First-principles data

According to r2SCAN meta-GGA, a neutral Zr-on-Ag antisite in ScZrIrAg (space group F-43m) (32-atom cell) has a density of states within about 0.4 eV of the Fermi energy of 0.745 states/eV per atom.

At the DFT (PBEsol) level, the neutral Co$_\text{Fe}$ defect (site 1 of 6) in orthorhombic NiCoFe$_{14}$ (space group No. 65) (32 atoms per supercell) shows a density of states within about 0.4 eV of the Fermi energy of 0.933 states/eV per atom, a spin polarization near E$_F$ of 3.37 %, a net μ$_{spin}$ per cell of 69.89 Bohr magnetons and a maximum site-projected spin moment of 2.568 Bohr magnetons.